3C-SiC, Cr_Si center, defect charge +1, spin moment 1 μ_B, 1×10²⁰ defects per cm³, phonon-electron scattering not included / r²SCAN + T-matrix and Boltzmann transport (remark: this method missed its lab check on dopants that give free carriers; the defect's scattering is probably a little low; leaves out scattering by the defect's spin or reorientation; may not be converged in the phonon mesh) / lattice thermal conductivity at 300 K with defect scattering from force-constant changes only 360 W m⁻¹ K⁻¹
ZnInGaO4 in R3m, no. 160, vanadium dopant on a Zn site, ordered cell, 1 × 10²⁰ defects per cm³, each with charge +1 and 2 unpaired electrons, no phonon scattering by free carriers / HSE06 (partly with r²SCAN force constants) + T-matrix and Boltzmann transport (remark: the same calculation in r2SCAN missed its lab check on dopants that give free carriers; the defect's scattering is probably a little low; leaves out scattering by the defect's spin or reorientation; the real, disordered material conducts heat much less well) / phonon thermal conductivity normal to the c-axis at 300 K 26.5 W m⁻¹ K⁻¹ / c-axis lattice thermal conductivity κ_L at 300 K 17.3 W m⁻¹ K⁻¹
alpha-Ga2O3, W_Ga center, defect charge +3, conc. 1E20 cm-3, w/o free-carrier scattering, directional avg. / PBEsol (partly with r²SCAN force constants) + T-matrix and Boltzmann transport (remark: the same calculation in r2SCAN missed its lab check on dopants that give free carriers; the defect's scattering is probably a little low) / lattice thermal conductivity at 300 K with defect scattering from force-constant changes only 12.6 W m⁻¹ K⁻¹
C in Fd-3m, Ca on C's site, charge +2, 2 unpaired electrons, no free-carrier scattering, 1e20 defects/cm³ / HSE06 (partly with r²SCAN force constants) + T-matrix and Boltzmann transport (remark: the same calculation in r2SCAN missed its lab check on dopants that give free carriers; leaves out scattering by the defect's spin or reorientation; may not be converged in the phonon mesh; rough, as its spin state depends on the k-points) / κ_lat at 300 K with the defects modeled as pure mass disorder 911 W m⁻¹ K⁻¹ / lattice thermal conductivity at 300 K with defect scattering from force-constant changes only 535 W m⁻¹ K⁻¹